Simulation summary

- amorphous InGaZnO4 of low density (4.75 g/cm³), O atom (bonded to 1 In, 1 Ga and 2 Zn; 2.92 Å from the defect) at an O vacancy (charge +2; the missing O was bonded to 1 In and 2 Zn; nearest metals In at 2.3 Å, Zn at 2.5 Å, Zn at 2.8 Å, Ga at 3.2 Å and Ga at 3.4 Å): LAK on r2SCAN geometries (remark: such values missed their lab check; a learned potential made the glass) ¹⁷O quadrupole coupling constant (C_Q) 1.07 MHz